Formula  Case  Method  Remark  Ionization potential change ΔI compared with the bare slab (bulk valence band top to vacuum level, both faces averaged) [eV]
substrate-free HfO2 film 5 cation layers thick, cut parallel to the (101) plane of the tetragonal P42/nmc crystal  indexed on a 3.6 × 3.6 × 5.2 Å cell, with 3 H2O taken up on each face per 45 Å² cell  one-shot HSE06 on r2SCAN+rVV10 orbitals and geometries  not checked against measurements; it may have no barrier to the lower form; sensitive to the arrangement of H; only metastable  -1.25
slab model of the monoclinic ZrO2 (111) surface (P21/c, free-standing, 5 cation layers)  with 1 HCl taken up on each face per 49 Å² cell  one-shot HSE06 on r2SCAN+rVV10 orbitals and geometries  not checked against measurements; sensitive to the arrangement of H  0.87